bare wurtzite ZnO(10-10), ordered monolayer of the amine C18H39N (R-NH2 → RNH2*, R = octadecyl), grafting density 2.98 molecules/nm², 1 per simulation cell
functional: rev-vdW-DF2
number of gauche bonds in the tails: 0 per cell
mean number of bonds to the surface: 1 per molecule
bond length from the molecule's N to the surface's Zn: 2.06 Å